Simulation summary

[PBEsol+DMFT] Ru3CoRh2Al6 (space group Cmmm, orthorhombic), neutral vacancy on the Ru sublattice (VRu) (site 2 of 2), 36-atom cell: maximum PM-phase persistent d-shell moment = 0.226 μ_B, largest instantaneous d-shell magnetic moment = 1.381 μ_B